Compound; Symmetry; Case; Theory; Remark; Ionization potential [eV]
LiH2N; -; Ni substituting for Li in a sheet, 25% Ni; r2SCAN; doubtful: the cell isn't fully relaxed; 4.19
SrAg2Te2; P-3m1; (10-11) surface, 10.6 Å film; PBEsol; -; 4.34